Calculated properties

At the DFT-r2SCAN level, RbK2Cu3Cl6 (C2/m, no. 12) shows an E_form of -1.36 eV/atom. According to DFT-PBEsol, Nb2SbAu9 (P-3m1) (remark: doubtful: a missing or small moment may come from starting with too little spin, or none) has an E_form of 0.13 eV/atom. According to DFT-HSE06, Cs2KCo3Se6 (C2/m, no. 12) has an E_form of -0.64 eV/atom. According to DFT-PBEsol, Ta2Ti4CN2 (C2, no. 5) has an E_form of -1.09 eV/atom. According to DFT-PBEsol, AgInSn (Cm, no. 8) has an E_form of 0.04 eV/atom. At the SevenNet-0 (machine-learned potential) level, Re4CoNiSn6 (Immm, no. 71) shows an E_form of 0.17 eV/atom. At the RPA@r²SCAN level, GeSiC (P-3m1, no. 164) (remark: doubtful: it includes the strain energy of another functional's geometry) shows an E_form of 0.50 eV/atom. According to optB88-vdW, MnCoRuSn (Pmmm, no. 47) (remark: doubtful: it includes the strain energy of another functional's geometry) has an E_form of 0.05 eV/atom. At the DFT-PBEsol level, Mn4Fe2Si5Ge (Imm2, no. 44) shows an E_form of -0.32 eV/atom. According to DFT-PBEsol, Pb3Zn2SeTe4 (R3m, no. 160) has an E_form of -0.23 eV/atom. At the DFT-PBEsol level, Mg3ZnO2S2 (C2, no. 5) shows an E_form of -1.75 eV/atom. According to DFT-r2SCAN, MgIrPtZn (F-43m, no. 216) has an E_form of -0.51 eV/atom. According to PET-OMAD-S (machine-learned potential), Pb5SSe2Te2 (R3m, no. 160) has an E_form of -0.46 eV/atom. According to DFT-PBEsol, Li2SrBr4 (C2/m) has an E_form of -1.90 eV/atom. According to r²SCAN+D3(BJ), ZrPtSe3Te (P3m1, no. 156) has an E_form of -0.99 eV/atom. At the HSE06+D3(BJ) level, V2Se5 (P21/m, no. 11) shows an E_form of -0.48 eV/atom. At the SCAN level, InSnCu4 (F-43m, no. 216) (remark: doubtful: it includes the strain energy of another functional's geometry) shows an E_form of 0.04 eV/atom. At the vdW-DF-cx level, FeGaPb (F-43m, no. 216) (remark: not the ground state) shows an E_form of 0.42 eV/atom. According to MACE-MPA-0 (machine-learned potential), NbAuAl (P-6m2) has an E_form of -0.27 eV/atom. According to PET-MAD-S 1.6 (machine-learned potential), SrAuAs (P63/mmc) has an E_form of -1.05 eV/atom. At the DFT-r2SCAN level, CaScZn4 (Pmmm, no. 47) shows an E_form of -0.32 eV/atom. According to DFT-r2SCAN, Sr2N2H (C2/c, no. 15) has an E_form of -0.65 eV/atom. At the rVV10 level, Sn3S2Se2Te2 (P3m1, no. 156) shows an E_form of -0.24 eV/atom. At the DFT (LDA) level, AlIn3N4 (P-43m, no. 215) (remark: doubtful: it includes the strain energy of another functional's geometry) shows an E_form of -0.51 eV/atom.